| Compound | Symmetry | System | Functional | Remark | Result |
|---|---|---|---|---|---|
| GaN | - | defect pair of substitutional Si on the Ga site and a missing Ga atom, charge-state-specific ground-state geometry | r²SCAN | not checked against measurements | relaxation volume in charge state -1 with the Fermi level at the valence band maximum -3.5 Å^3; relaxation volume for q = -1, E_F at the CBM -9.2 Å^3; rate of change of the formation energy with equibiaxial tensile strain in (001), charge -1, Fermi level at the top of the valence band 80 meV/%; strain derivative of the defect formation energy for uniaxial stress along [100] (tensile strain positive), charge state -1, E_F at the VBM, minimum over defect orientations -1 meV/%; maximum strain derivative of the defect formation energy over orientations, uniaxial tension along [100], charge state -1, Fermi level at the VBM 59 meV/% |
| θ-Al2O3 | - | defect pair of substitutional C on the O site and a missing O atom, in the most stable geometry along its diffusion pathway | PBEsol | depends on the cell's size; not checked against measurements | defect relaxation volume for q = 0 3.9 Å^3 |
| Si | - | defect pair of substitutional Se and F at an interstitial site, charge-state-specific ground-state geometry | DD-r2SCAN | - | defect relaxation volume for q = 0 14.9 Å^3; minimum dE_f/dε over defect orientations for biaxial tensile strain in the (001) plane, charge state 0 -123 meV/%; (dE_f/dε_∥)_max over orientations, (001) biaxial strain, tension positive, q = 0 -103 meV/%; minimum ∂E_form/∂ε over orientations, uniaxial tension along [110] with lateral relaxation, charge state 0 -119 meV/%; maximum ∂E_form/∂ε over orientations, uniaxial tension along [110] with lateral relaxation, charge state 0 4 meV/% |
| HfZrO4 | Pc | C on O's site next to Ti on Hf's site, an ordered alloy, in its lowest form at each charge | DD-r2SCAN | not checked against measurements | relaxation volume in charge state -2 with the Fermi level at the valence band maximum 4.3 Å^3; relaxation volume for q = -2, E_F at the CBM 0.0 Å^3; rate of change of the formation energy with equibiaxial tensile strain in (001), charge -2, Fermi level at the top of the valence band -46 meV/%; dE^f/dε under [100] uniaxial tension, charge state -2, E_F = E_V 25 meV/% |
| MgO | - | defect pair of substitutional Sc on the Mg site and substitutional Sc on the Mg site, charge-state-specific ground-state geometry | r²SCAN | not checked against measurements | defect relaxation volume for q = 0 11.0 Å^3 |
| HfO2 | Pca21 | defect pair of substitutional N on the O site and substitutional Y on the Hf site, charge-state-specific ground-state geometry | DD-r2SCAN | not checked against measurements | relaxation volume in charge state +1 with the Fermi level at the valence band maximum 11.5 Å^3; relaxation volume for q = +1, E_F at the CBM 13.3 Å^3 |
| α-quartz GeO2 | P3121 | Ga at an interstitial site, in the most stable geometry along its diffusion pathway | r²SCAN | a rival form or path lies close; not checked against measurements | relaxation volume in charge state +3 with the Fermi level at the valence band maximum 0.2 Å^3; relaxation volume for q = +3, E_F at the CBM 20.2 Å^3 |
| wurtzite AlN | P63mc | Be on Al's site next to Be on Al's site, in its lowest form at each charge | r²SCAN | not checked against measurements | relaxation volume in charge state -1 with the Fermi level at the valence band maximum -6.1 Å^3; relaxation volume for q = -1, E_F at the CBM -12.8 Å^3; rate of change of the formation energy with equibiaxial tensile strain in (001), charge -1, Fermi level at the top of the valence band 59 meV/%; strain derivative of the defect formation energy for uniaxial stress along [100] (tensile strain positive), charge state -1, E_F at the VBM, minimum over defect orientations 21 meV/%; maximum strain derivative of the defect formation energy over orientations, uniaxial tension along [100], charge state -1, Fermi level at the VBM 22 meV/% |
| low quartz (SiO2) | - | defect pair of substitutional B on the Si site and substitutional S on the O site, charge-state-specific ground-state geometry | DD-r2SCAN | not checked against measurements | relaxation volume in charge state -1 with the Fermi level at the valence band maximum 7.4 Å^3; relaxation volume for q = -1, E_F at the CBM -13.2 Å^3; rate of change of the formation energy with equibiaxial tensile strain in (001), charge -1, Fermi level at the top of the valence band -43 meV/%; strain derivative of the defect formation energy for uniaxial stress along [100] (tensile strain positive), charge state -1, E_F at the VBM, minimum over defect orientations -40 meV/%; maximum strain derivative of the defect formation energy over orientations, uniaxial tension along [100], charge state -1, Fermi level at the VBM 12 meV/% |
| 4H-SiC | - | defect pair of substitutional S on the C site and a missing C atom, charge-state-specific ground-state geometry | r²SCAN | not checked against measurements | defect relaxation volume for q = 0 8.6 Å^3; formation energy sensitivity to equibiaxial tensile strain in the (001) plane for the defect with charge 0, ∂E_form/∂ε -143 meV/%; minimum ∂E_form/∂ε over orientations, uniaxial tension along [100] with lateral relaxation, charge state 0 -177 meV/%; maximum ∂E_form/∂ε over orientations, uniaxial tension along [100] with lateral relaxation, charge state 0 53 meV/% |